Computed values

Crystal, Symmetry, Functional, Remark, Result
cubic PtAl (100) with a tetragonal Ti5Si4 (001) overlayer, -, r²SCAN+rVV10, -, work of separation 3.36 J/m²; shortest distance across 2.48 Å; contact potential -0.867 eV
rhombohedral Ga3PO7 (11-20) deposited on SiC (100) [F-43m], -, r²SCAN+rVV10 with HSE06 band edges, -, valence offset (film less substrate) -2.67 eV; conduction offset (film less substrate) 0.575 eV
zinc-blende ZnTe (100) with an orthorhombic FeAl3Si2 (001) overlayer, -, r²SCAN+rVV10, this method failed a lab check: work of separation, work of separation 1.50 J/m²
monoclinic Ga2O3 (100) with a tetragonal SrS2 (001) overlayer, -, r²SCAN+rVV10, -, work of separation 0.439 J/m²; shortest distance across 2.73 Å; interface dipole -0.713 eV
1L-ZrS3 on a Mo (110) electrode, -, r²SCAN+rVV10 with HSE06 band edges, "the sheet didn't stay whole; this method failed a lab check: a barrier's change between two contacts, against spectra", electron barrier -0.0150 eV; hole barrier 2.04 eV
chalcopyrite CuBS2 (101) with a rhombohedral SrCN2 (11-20) overlayer, -, r²SCAN+rVV10, -, work of separation 0.900 J/m²; shortest distance across 1.87 Å; interface dipole -1.72 eV
hexagonal InGaO3 (11-20) with an orthorhombic SrHfO3 (010) overlayer, -, r²SCAN+rVV10, -, work of separation 2.21 J/m²; shortest distance across 1.99 Å; interface dipole -2.68 eV
cubic CsF (100) deposited on cubic CdS (100), -, r²SCAN+rVV10 with HSE06 band edges, -, valence offset (film less substrate) -2.56 eV; conduction offset (film less substrate) 2.67 eV
hexagonal BN (0001) deposited on hexagonal MoTe2 (0001), -, r²SCAN+rVV10 with HSE06 band edges, -, valence offset (film less substrate) -2.27 eV; conduction offset (film less substrate) 2.04 eV
Pcca BiGaO3(001) on P63mc GaN(11-20), -, r²SCAN+rVV10 with HSE06 band edges, -, valence offset (film less substrate) -0.328 eV; conduction offset (film less substrate) -0.587 eV
α-CdP2 (100) with a tetragonal GeO2 (100) overlayer, -, r²SCAN+rVV10, -, work of separation 0.270 J/m²; shortest distance across 2.60 Å; interface dipole 0.394 eV
Fm-3m CaF2(110) on Cc Cu2SiSe3(010), -, r²SCAN+rVV10 with HSE06 band edges, -, valence offset (film less substrate) -5.77 eV; conduction offset (film less substrate) 2.31 eV
TaN/InAs (110) interface, -, r²SCAN with HSE06 band edges, this method failed a lab check: a barrier's change between two contacts on one III–V crystal; this method failed a lab check: a barrier's change between two nitrides or other such compounds on Si or Ge, electron barrier -0.382 eV; hole barrier 0.631 eV
Ti2GaN, #194, r2SCAN, -, shear modulus 120 GPa; Young's modulus 292 GPa
"P-6m2 WN(0001) on P63/mcm Zr5Al3C(0001), fit 3", -, r²SCAN+rVV10, -, work of separation 4.89 J/m²; shortest distance across 2.57 Å; contact potential 1.20 eV
tetragonal Ti5Si4 (100) contact on cubic Li2S (111), -, r²SCAN+rVV10 with HSE06 band edges, this method failed a lab check: a barrier's change between two metals on one substrate, electron barrier 1.18 eV; hole barrier 3.14 eV
4H-SiC/a-LaO0.91N0.39 interface, -, r2SCAN, a learned potential made the glass, insulator density 5.76 g/cm³; insulator's optical permittivity 5.00
P63/mmc La(0001) on Pbam Bi2Al4O9(010), -, r²SCAN+rVV10 with HSE06 band edges, this method failed a lab check: a barrier's change between two metals on one substrate, electron barrier 0.00119 eV; hole barrier 3.86 eV
bilayer Mg3Si2O5(OH)4, -, r²SCAN+rVV10, -, gap between the layers' outermost nuclei 2.11 Å
junction between AgNbO3 and NaSbO3 on PbTiO3(001), -, a dielectric-dependent hybrid + spin-orbit coupling, -, hole barrier from the first layer into the second 1.41 eV; calculated first layer's gap 2.32 eV; calculated second layer's gap 3.07 eV
rhombohedral BaTiF6 (11-20) with an α-Al (111) overlayer, -, r²SCAN+rVV10, this method failed a lab check: work of separation, work of separation 0.417 J/m²
a-HfO2 covered by CaMg, -, r2SCAN, a learned potential made the glass; this method failed a lab check: effective work function on HfO₂, effective work function 3.29 eV
a-HfO2 covered by Fe, -, r²SCAN with HSE06 band edges, a learned potential made the glass; doubtful, hole barrier 3.72 eV
rock-salt TbN (100) with a cubic PbSe (100) overlayer, -, r²SCAN+rVV10, -, work of separation 0.710 J/m²; shortest distance across 2.44 Å; interface dipole 0.822 eV
cubic BaMoO3 (100) contact on trigonal Te (10-10), -, r²SCAN+rVV10 with HSE06 band edges, this method failed a lab check: a barrier's change between two metals on one substrate, electron barrier 0.203 eV; hole barrier 0.209 eV
1L-WS2 on a TaSe2 electrode, -, r²SCAN+rVV10, -, unrelaxed work of separation 0.304 J/m²; spacing 3.38 Å; work function of the contact 5.62 eV; change of vacuum level on adding the sheet -0.125 eV
4H-SiC/a-CaTiO3 interface, -, dielectric-dependent PBE0, a learned potential made the glass, calculated insulator gap 5.73 eV
NaLiSrSiO4, #82, r2SCAN, -, calculated band gap 5.4 eV
cubic NaBr (100) deposited on rhombohedral InSe (0001), -, r²SCAN+rVV10 with HSE06 band edges, -, valence offset (film less substrate) -1.20 eV; conduction offset (film less substrate) 3.01 eV
junction between InAs and In0.625Ga0.375As0.875Sb0.125 on In0.75Al0.25As(001), -, HSE06 + spin-orbit coupling, -, electron barrier from the first layer into the second 0.0791 eV; hole barrier from the first layer into the second -0.0737 eV; calculated first layer's gap 0.316 eV; calculated second layer's gap 0.321 eV
α-CdP2 (100) with a cubic ZnS (110) overlayer, -, r²SCAN+rVV10, -, work of separation 0.852 J/m²; shortest distance across 2.38 Å; interface dipole 0.754 eV
NiZnAl2, #136, PBEsol, -, volume 15 Å³ per atom